DFT results

crystal  symmetry  case  method  calculated largest gap near EF [eV]  calculated ε(lowest unoccupied) − ε(highest occupied) [eV]  total spin magnetic moment of the cell [μB]  largest on-site spin moment [μB]
triclinic ZnN6  P1, no. 1  Cl(i)[0], supercell size: 28 atoms  DFT-HSE06  3.574  0.943  1  0.252